Computed values

We ran GGA-PBEsol on Pd2Ge (Pnma) and found that its mean density of states in a window of roughly ±0.4 eV centred on EF is 0.229 states/eV per atom.

We ran r2SCAN+D3(BJ) on Nb3AlC2 (P63/mmc) and found that its mean density of states in a window of roughly ±0.4 eV centred on EF is 0.267 states/eV per atom.

When Ti3W3Al2C4 (P3m1) is calculated with GGA-PBE, the mean density of states in a window of roughly ±0.4 eV centred on EF is 0.389 states/eV per atom.

We ran GGA-PBE on HfReS2Te2 (Imm2) (+2% biaxial strain in the (001) plane) and found that its mean density of states in a window of roughly ±0.4 eV centred on EF is 0.490 states/eV per atom, its strain energy Es is 4.807 meV/atom and its mean in-plane stress (negative in compression) is 1.386 GPa.

We ran LDA (VWN) on HfW3O8 (Immm) and found that its mean density of states in a window of roughly ±0.4 eV centred on EF is 0.372 states/eV per atom.

When Sn4SSeTe6 (Pm) is calculated with r2SCAN+rVV10 (remark: doubtful: the cells may differ in a second way, such as a distortion that only some of them made, so their differences needn't come from the stated change), the mean density of states in a window of roughly ±0.4 eV centred on EF is 0.359 states/eV per atom.

We ran GGA-PBEsol on Al4HfZrC5 (R3m) (+1.5% biaxial strain parallel to (0001), zero out-of-plane strain) and found that its mean density of states in a window of roughly ±0.4 eV centred on EF is 0.167 states/eV per atom, its strain energy Es is 8.196 meV/atom and its mean in-plane stress (negative in compression) is 7.240 GPa.

When NbMo3S7Se (Pm) ((001) biaxial strain, ε = +3%) is calculated with r2SCAN+rVV10, the mean density of states in a window of roughly ±0.4 eV centred on EF is 0.262 states/eV per atom.

When Hf5Si3 (P63/mcm) is calculated with GGA-PBEsol (remark: doubtful: the average over energy may be far from the value at the Fermi level itself, and can even change the other way), the mean density of states in a window of roughly ±0.4 eV centred on EF is 0.481 states/eV per atom.

When TiV2NbO8 (C2/m) (+2.4% biaxial strain in the (010) plane) is calculated with GGA-PBE, the mean density of states in a window of roughly ±0.4 eV centred on EF is 0.458 states/eV per atom, the spin polarization ratio near the Fermi energy is 89.02 %, the largest on-site spin moment is 1.356 μB, the strain energy Es is 12.34 meV/atom and the mean in-plane stress (negative in compression) is 7.726 GPa.

We ran GGA-PBE on Mo9PtNiCu (P4mm) (+2.4% biaxial strain parallel to (001), zero out-of-plane strain) and found that its mean density of states in a window of roughly ±0.4 eV centred on EF is 0.813 states/eV per atom.

When Ca3Ga8 (Immm) is calculated with r²SCAN, the mean density of states in a window of roughly ±0.4 eV centred on EF is 0.311 states/eV per atom.

When LaNi2Zn (P63/mmc) (+1.5% biaxial strain in the (10-10) plane) is calculated with GGA-PBE, the mean density of states in a window of roughly ±0.4 eV centred on EF is 0.680 states/eV per atom, the strain energy Es is 3.214 meV/atom and the mean in-plane stress (negative in compression) is 2.158 GPa.

We ran GGA-PBE on ReTcB4 (C2/m) ((001) biaxial strain, ε = +0.75%) and found that its mean density of states in a window of roughly ±0.4 eV centred on EF is 0.222 states/eV per atom.

When Li3Ti8O16 (P-4m2) (ε_[001] = -1.5%, uniaxial) is calculated with optB88-vdW, the mean density of states in a window of roughly ±0.4 eV centred on EF is 0.289 states/eV per atom.

We ran optB86b-vdW on RuCoNi2Ge4 (Pm) ((001) biaxial strain, ε = -1.5%) and found that its mean density of states in a window of roughly ±0.4 eV centred on EF is 0.409 states/eV per atom.